Calculated properties

N12-SX gives CoSr3C3N3 (P6_3/m, No. 176) a theoretical electronic band gap of 1.81 eV.

PBEsol gives a (100) film of SrMgAg5 (about 7 Å thick, with Li for the outermost Ag) a theoretical electronic band gap of 0.00 eV.

r2SCAN gives the (001) face of PdIrHf2 (C2/m, No. 12) (13.3 Å thick film) a theoretical electronic band gap of 0.00 eV.

WC predicts that TlRbO (C2/m, No. 12) has a theoretical electronic band gap of 1.14 eV.

EV93 gives the (010) surface of Al5P4Sb (Cm) (7.9 Å film) a theoretical electronic band gap of 1.41 eV.

HSE06 gives ReSeTe (F-43m, No. 216) a theoretical electronic band gap of 0.62 eV.

DD-RSH-CAM gives Hg3ZnSr4O8 (R-3m, No. 166) a theoretical electronic band gap of 5.44 eV.

HSE06 gives Ga3Ru2Ca (Cmcm, No. 63) a theoretical electronic band gap of 0.00 eV.